DFT results

NbCsNa2O4 [I-42m] | r2SCAN+D3(BJ) | static dielectric constant ε0: 6.3
Cd3ZnSe4 [P-4m2] | PBEsol (remark: doubtful) | static dielectric constant ε0: 12.4
cristobalite-type PNO [I2_12_12_1], uniaxially strained by -1.6% along [100] | PBEsol | static dielectric constant ε0: 6.4
double perovskite ScNaCs2Br6 [Fm-3m] | r2SCAN+D3(BJ)-ATM | static dielectric constant ε0: 7.6
Na2In2OSe3 [C2] | r2SCAN+D4 | static dielectric constant ε0: 8.9
ilmenite SnCdO3, uniaxially strained by +1.5% along [11-20] | r2SCAN | static dielectric constant ε0: 11.8
AcCsTeSe [R3m] | PBEsol | static dielectric constant ε0: 12.1
zinc-blende AlAs [F-43m], +2% isotropic strain within the (111) plane | PBEsol+D4 | static dielectric constant ε0: 11.7 [experiment: unstrained AlAs (zincblende, F-43m): static permittivity 10.1 (300 K)]
K3CsFr2Br6 [C2/m] | r2SCAN | static dielectric constant ε0: 5.3
CaK2I3Br [Cm] | PBEsol | static dielectric constant ε0: 8.6
GaPt2Zr2Sb [I-42d], uniaxially strained by +0.8% along [110] | PBEsol (remark: doubtful) | static dielectric constant ε0: 21.6
Na2In3Br4Cl [C2/m] | r2SCAN | static dielectric constant ε0: 24.5
InZn2LiO4 [I-42m] | r2SCAN+D3(BJ) | static dielectric constant ε0: 8.4
SiO2 [Cc] | r2SCAN+D4 | static dielectric constant ε0: 3.9 [experiment: SiO2 (amorphous, fused quartz): static permittivity 3.78 (at 1 kHz)]
Bi4Mg4Rb2KCs [I4mm] | r2SCAN (remark: doubtful) | static dielectric constant ε0: 12.5
LaLiSTe [R-3m] | r2SCAN | static dielectric constant ε0: 12.9